{"formula": "alpha-aluminum(III) oxide", "sg": "R3̄c", "case": "Hᵢ–Y_Al, charge -1, atom: Al with 1 H at 1.59 Å and 6 O at 1.91 to 2.10 Å, 1.6 Å from the defect", "xc": "r2SCAN", "ground-state Bader charge of Al [e]": 2.50, "defect-induced change in the Bader charge on aluminum [e]": -0.01}
{"formula": "gaseous InBr3(CO)", "case": "name: tribromo(carbonyl)indium", "xc": "binary-encounter-Bethe (BEB) theory on Hartree-Fock orbitals with an ωB97M-V threshold", "remark": "not checked against measurements", "total electron-impact ionization cross section Q_ion(12 eV) [Å²]": 0.440, "total electron-impact ionization cross section Q_ion(15 eV) [Å²]": 3.09}
{"formula": "low-cristobalite SiO₂(101) with 4.9 single silanol groups per square nanometre", "case": "reaction O-Sb(OEt)2* + H2O + H2O → O-Sb(OH)(OEt)* + EtOH + H2O (co-reactant's ligand exchange; following O-H* + Sb(OEt)3 → O-Sb(OEt)2* + EtOH; the grafted Sb is bonded to one O of the surface), lateral cell area of 1.63 nm²", "xc": "ωB97M-V//r²SCAN+rVV10 with a CCSD(T) cluster correction", "remark": "r2SCAN+rVV10 missed its lab check on barriers", "activation barrier relative to the adsorbed state [eV]": 1.01, "transition state energy with respect to the isolated reactants [eV]": -0.22, "barrier for the back reaction of the adsorbed products [eV]": 0.23, "overall energy barrier including desorption (largest rise from any state to a later one) [eV]": 1.54}
{"formula": "β-trisilicon tetranitride", "case": "Si_N–B_Si, at the N site with 3 Si neighbors (average distance 1.73 Å), spin moment 1 μB in the -1 charge state and 0 μB in the -2 charge state, with the -2 charge state in a metastable structure", "xc": "DD-r²SCAN", "remark": "one charge is never the lowest (negative U); the same atoms are lower as another defect", "(-1/-2) charge transition level above the VBM [eV]": 5.69, "(-1/-2) charge transition level below the CBM [eV]": 1.26}
{"formula": "(011̄2) surface of α-AlF₃ at its hexacoordinate site", "case": "ligand transfer F* + SnCl4 → Cl* + SnFCl3, which hands Cl to a top Al atom (originally bonded to 6 F), A = 1.92 nm² per surface cell", "xc": "HSE06-D3(BJ)//r²SCAN+rVV10", "remark": "r2SCAN+rVV10 missed its lab check on barriers; a higher saddle may lie on the way; a lower path may exist; the saddle may be that of another motion", "activation barrier relative to the adsorbed state [eV]": 1.24, "TS energy relative to separated reactants [eV]": -0.05, "ETS − E_products(ads) [eV]": 1.18, "overall barrier including desorption (largest rise from any state to a later one) [eV]": 1.97}
{"formula": "Al1 Ir1", "sg": "Pm3̄m", "case": "Cu_Al defect", "xc": "optB86b-vdW on r²SCAN geometries", "remark": "not checked against measurements; may not be converged with the cell's size", "dissolution energy of Cu with elemental bulk Cu and Al as reference states [eV]": 1.12}
{"formula": "amorphous Al2O3 on amorphous In3GaZn2O8", "case": "Ga atom (bonded to 5 O at 1.85 to 2.14 Å; 3.0 Å from the defect's centre; 6.2 Å into the amorphous In3GaZn2O8 from the interface) at an O vacancy (charge +2; 6.8 Å into the amorphous In3GaZn2O8 from the interface) in a stack", "xc": "HSE06", "remark": "one small model of the interface; includes a wider rearrangement of the stack; an unsure alignment", "q_IAO(Ga) in the ground state [e]": 1.04}
{"formula": "CdF₂ surface with (111) orientation", "case": "reaction Cd(acac)* + F* → Cd vacancy + CdF(acac)(g) at a top Cd atom (originally bonded to 7 F), A = 1.50 nm² per surface cell", "xc": "ωB97M-V//r²SCAN+rVV10", "remark": "not checked against measurements", "energy cost of releasing the etch product from the surface into the gas phase [eV]": 4.35}
{"formula": "amorphous In-Ga-Zn oxide (In:Ga:Zn = 3:2:1)", "case": "In atom (bonded to 6 O; 3.70 Å from the defect) at an O vacancy (charge 0; the missing O was bonded to 1 In, 1 Ga and 1 Zn; nearest metals In at 1.8 Å, Ga at 2.5 Å, Zn at 2.6 Å, Zn at 2.7 Å and In at 3.3 Å)", "xc": "LAK on r²SCAN geometries", "remark": "such values missed their lab check, which had only other elements; a learned potential made the glass; it may ionize in a larger cell", "quadrupole coupling constant C_Q of ¹¹⁵In [MHz]": -61}
{"formula": "amorphous ternary oxide containing indium and zinc in a mole ratio of 1 to 2", "case": "O atom (bonded to 3 In and 1 Zn; to 4 In without the defect; 3.26 Å from the defect) at interstitial H (charge -1; as H on metal; nearest metals Zn at 1.6 Å, Zn at 1.9 Å, In at 2.2 Å, Zn at 3.0 Å and In at 3.4 Å)", "xc": "r2SCAN", "remark": "not checked against measurements; a learned potential made the glass; usually not the lowest form at this charge; without the cell's charged background, about 0.2 eV higher per unit of positive charge; with the core hole its sign may differ", "initial-state O 1s core-level binding energy shift relative to the O average in the defect-free film [eV]": 0.12, "initial-state O 1s core-level shift (CLS) from the same atom's binding energy in the pristine structure [eV]": 0.08}
{"formula": "gas-phase ion-pair formation e⁻ + Mn(allyl)2 → Mn(allyl)⁺ + allyl⁻ + e⁻", "xc": "CCSD(T)//ωB97X-D3(BJ)", "remark": "not checked against measurements; some of this molecule's thresholds have a large triples correction; a ground state's spin is unsure", "thermodynamic energy threshold E_thr at 0 K [eV]": 8.51}
{"formula": "N at a subsurface interstitial site of Al-terminated NiAl(100)", "case": "weakest-bound of 3 N_ads per cell (4.5 nm⁻²) taken to its lowest-energy site with depth between 2.15 and 4.3 Å, the rest remaining N_ads", "xc": "rev-vdW-DF2", "N vib. freq. (fixed host, min. of 3 modes) [cm⁻¹]": 437, "vibrational wavenumber of N in the frozen host (intermediate mode of three) [cm⁻¹]": 459, "N vibrational frequency (highest of three modes, frozen lattice) [cm⁻¹]": 646}
{"formula": "amorphous In-Ga-Zn-O (In:Ga:Zn = 2:3:1)", "case": "O atom (bonded to 2 Ga and 1 Zn; 2.72 Å from the defect) at interstitial H (charge -1; as H on metal; nearest metals Zn at 1.6 Å, Ga at 1.7 Å, Ga at 3.2 Å, Ga at 3.5 Å and Zn at 3.6 Å)", "xc": "LAK on r²SCAN geometries", "remark": "such values missed their lab check; a learned potential made the glass; usually not the lowest form at this charge", "¹⁷O quadrupole coupling C_Q (eQV_zz/h) [MHz]": 3.99}
{"formula": "the gas-phase ligand exchange SiH2(CH3)(N(CH3)2) + BH3 → SiH3N(CH3)2 + BH2CH3", "xc": "ωB97M-V//ωB97X-D3(BJ)", "remark": "not checked against measurements", "ΔHr(T = 298 K) [kJ mol⁻¹]": -8.9, "Gibbs free energy of the products relative to the reactants at 100 °C and 1 bar [kJ mol⁻¹]": -18.8, "Gibbs free energy of the products relative to the reactants at 200 °C and 1 bar [kJ mol⁻¹]": -21.8, "Gibbs free energy of the products relative to the reactants at 300 °C and 1 bar [kJ mol⁻¹]": -24.8, "Gibbs free energy of the products relative to the reactants at 400 °C and 1 bar [kJ mol⁻¹]": -27.8}
{"formula": "carbon", "sg": "Fd3̄m", "case": "V_C–Mg_C, ground-state configuration in each charge state", "xc": "r2SCAN", "remark": "the spin is unsure", "(-1/-2) charge transition level above the VBM [eV]": 2.55, "pressure dependence of the (-1/-2) level above EV, d(ET − EV)/dP [meV/GPa]": 1, "pressure dependence of the (-1/-2) level depth below EC, d(EC − ET)/dP [meV/GPa]": 4}
{"formula": "breaking of the germanium-oxygen (Ge-O) bond of the SiGe model cluster Ge(SiH₃)₃-OH by OH⁻ in water", "case": "3 additional explicit H₂O, etchant at 1 mol L⁻¹, associative reaction path", "xc": "r²SCAN-D4/SMD//B3LYP-D4", "remark": "this method missed its lab check", "reactant-complex free energy at 25 °C, referenced to the free reactants [kJ mol⁻¹]": 1.5, "Gibbs energy of activation for TS1 measured from the separated reactants (Ge-O formation and H transfer, 25 °C) [kJ mol⁻¹]": 25.5, "G(adduct intermediate) − G(separated reactants) at 25 °C [kJ mol⁻¹]": 26.3, "ΔG(TS2, Ge–O cleavage + H transfer) vs. separated reactants at 25 °C [kJ mol⁻¹]": 24.4, "free energy of the product complex with respect to the isolated reactants at 25 °C [kJ mol⁻¹]": 0.1}